DFT results

- C10H6Cl2AgI4N2 in P-1: vdW-DF-C09 (remark: doubtful: the cells may be in different spin or electronic states, so their differences needn't come from the stated change) calculated energy band gap 0.00 eV
- tantalum oxide (Ta2O5) in Cmmm: DFT (PBEsol) heat of formation -2.90 eV atom⁻¹ [observed: Ta2O5 (phase not stated): formation enthalpy = -2050 kJ/mol (293 K)]
- intermetallic Cs2NaBi in P63/mmc: HSE06 hybrid DFT D_calc 4.247 g cm⁻³, ⟨d_NN⟩ 3.701 angstrom, a 5.911 angstrom, c 12.86 angstrom, mean bond length between the Cs site and its 11 nearest neighbours 4.071 angstrom
- indium gallium aluminum phosphide (In3Ga2AlP6) in Pm: PBEsol+D3 conduction-band effective mass 0.10 m_e
- intermetallic Ni5Cu2Au2 in Immm, (001) biaxial strain, ε = +2%: r2SCAN meta-GGA DOS within ~0.2 eV of E_F 0.928 states/eV per atom, near-E_F spin polarization -65.42 %, maximum site-projected spin moment 0.621 Bohr magnetons
- intermetallic NbVAu8Ag2 in P4/mmm: DFT (PBEsol) atomic volume 16.5 Å^3/atom
- ytterbium nickel germanide (YbNi2Ge2) in I4/mmm, uniaxial strain ∥ [001]: +3%: DFT (PBEsol) stress along the uniaxial loading direction (positive for tension) 2.757 GPa
- CoPdGeSi3 in R3m: r2SCAN meta-GGA second-order elastic constant C33 146.6 GPa, second-order elastic constant C44 50.95 GPa, Poisson's ratio (Voigt–Reuss–Hill average) 0.384, longitudinal acoustic velocity (polycrystalline average) 5.647 km s⁻¹, transverse acoustic velocity v_T in polycrystalline form 2.450 km s⁻¹, Θ_D (elastic) 337.0 K
- Cs3VO4 in Imm2: HSE06 hybrid DFT (remark: doubtful) harmonic average of the effective mass of holes over crystal directions 4.039 m_e
- Co2B3 in P63/mmc: r2SCAN meta-GGA second-order elastic constant C33 627.5 GPa, second-order elastic constant C44 205.4 GPa, Poisson's ratio (Voigt–Reuss–Hill average) 0.321, longitudinal acoustic velocity (polycrystalline average) 8.226 km s⁻¹, transverse acoustic velocity v_T in polycrystalline form 4.221 km s⁻¹, Θ_D (elastic) 705.6 K
- Ba2AuO2I in R-3m: r2SCAN meta-GGA a 4.379 angstrom, c 31.24 angstrom, D_calc 6.054 g cm⁻³, ⟨d_NN⟩ 2.475 angstrom
- MnW3Co8 in P-4m2: DFT (PBEsol) wavenumber of the lowest-lying optical phonon at the Brillouin zone centre (negative if imaginary) -61.30 cm-1
- intermetallic Re2Co3Zn in P-3m1: BLYP net spin moment 0.71 μB/atom
- nickeline (NiAs), (10-10) biaxial strain, ε = +1.5%: DFT (PBEsol) wavenumber of the lowest-lying optical phonon at the Brillouin zone centre (negative if imaginary) 112.1 cm-1
- SrSnS3 in Pm-3m: HSE12s calculated energy band gap 0.00 eV
- intermetallic MnFeNi6 in P4/mmm: MEAM (force field) VRH shear modulus G 81.32 GPa, modulus of elasticity (Hill average) 212.3 GPa, second-order elastic constant C11 256.1 GPa, second-order elastic constant C12 143.9 GPa, second-order elastic constant C13 142.6 GPa, second-order elastic constant C33 262.9 GPa
- intermetallic Ti2Cu2WRu3 in P4mm: HSE06 hybrid DFT DOS within ~0.2 eV of E_F 0.344 states/eV per atom, VRH shear modulus G 108.4 GPa, modulus of elasticity (Hill average) 278.4 GPa, second-order elastic constant C11 323.7 GPa, second-order elastic constant C12 167.8 GPa, second-order elastic constant C13 149.3 GPa
- GaSF in Amm2: SevenNet-l3i5+D3(BJ) (machine-learned potential) (remark: doubtful: it relaxed to a cell whose proportions differ from the given one's by over 8%) atomic volume 18.1 Å^3/atom
- intermetallic Fe6Mn3PdNi2 in P4/mmm: SevenNet-0 (machine-learned potential) second-order elastic constant C44 141.3 GPa, Poisson's ratio (Voigt–Reuss–Hill average) 0.338, longitudinal acoustic velocity (polycrystalline average) 6.139 km s⁻¹, transverse acoustic velocity v_T in polycrystalline form 3.039 km s⁻¹, Θ_D (elastic) 453.1 K
- Cd4MgS3Te2 in Cm: MACE-MPA-0 (machine-learned potential) atomic volume 29.6 Å^3/atom
- TiSiC2 in R3m, ordered R3m structure with 38% unlike-atom pairs: HSE06 hybrid DFT calculated energy band gap 1.82 eV
- CuAl3P2Se2 in P-4m2: DFT (PBEsol) (remark: doubtful) direction-averaged optical dielectric constant 8.285, direction-averaged n(0) 2.878
- Ga2In2P3As in Cc: sX-LDA (remark: doubtful: it includes the strain energy of another functional's geometry) total-energy difference E − E(ordered Cmm2) 5.209 meV atom⁻¹
- intermetallic Ba2SnBi2 in Cmc21: DFT (PBEsol) heat of formation -0.74 eV atom⁻¹